First-principles data

Task: estimate the HSEsol result for rocksalt NiO (spins alternating (001) planes).
Answer: net magnetization 0.00 μB/atom

Task: estimate the MACE-MPA-0 (machine-learned potential) result for Co4PdNi in Cm.
Answer: cell volume per atom 11.8 Å3/atom

Task: estimate the MACE-MPA-0 (machine-learned potential) result for InFeIr2 in Pm-3m.
Answer: cell volume per atom 15.6 Å3/atom

Experimentally, TiO2 (anatase, I41/amd) has a smallest direct gap of 3.5 eV.
Task: estimate the GW (G0W0@PBE) result for TiO2 in P3_121.
Answer: calculated min. direct gap 5.759 eV

Q: What does PBEsol give for In2SbAs in P-6m2?
A: The near-Fermi-level density of states (DOS, window half-width ≈ 0.4 eV) is 0.446 states/eV per atom.

Q: What does r²SCAN+D3(BJ) give for SnPt2S2Se4 in P3m1 (-2.4% uniaxial strain along [1-100]) (remark: doubtful: the average over energy may be far from the value at the Fermi level itself, and can even change the other way)?
A: The near-Fermi-level density of states (DOS, window half-width ≈ 0.2 eV) is 0.084 states/eV per atom.

Task: estimate the GFN1-xTB (tight binding) result for Ti4O5 in I4/m (+2% biaxial strain in the (100) plane, other dimensions held).
Answer: calculated band-gap energy 0.00 eV

Q: What does PBEsol give for famatinite-type In3GaAs4?
A: The cell volume per atom is 26.8 Å3/atom.

Q: What does PBEsol+DMFT give for FeCuNi5 in Imm2?
A: The largest lasting magnetic moment of any d shell in the paramagnetic regime is 2.363 Bohr magnetons and the highest instantaneous on-site magnetic moment of the d electrons is 2.651 Bohr magnetons.

Task: estimate the OFR2 result for Sn2BiScSe2S3 in Cm (+1.2% biaxial strain in the (001) plane).
Answer: calculated min. direct gap 0.807 eV

Task: estimate the PBEsol result for D1a MoNi4 (-1% biaxial strain in the (110) plane).
Answer: near-Fermi-level density of states (DOS, window half-width ≈ 0.2 eV) 0.997 states/eV per atom, strain energy Es 2.739 meV atom⁻¹ and mean in-plane normal stress in the tension-positive convention -3.859 GPa

Q: What does rev-vdW-DF2 give for As2SeS2O2 in C2/c?
A: The average electron effective mass is 0.47 m_e.